formula & symmetry & system & method & result \\
\hline
Co$_{4}$GeP$_{3}$ & #11 & (001) surface plane & r2SCAN & r2SCAN-calculated energy of nondissociative adsorption of H$_{2}$ -0.20 eV \\
Ta$_{3}$Re & #71 & - & PBEsol & D$_{calc}$ 18.12 g/cm3; E$_{hull}$ (compound itself excluded from the hull) 8 meV atom⁻¹; Fermi-level density of states 0.69 per eV per atom \\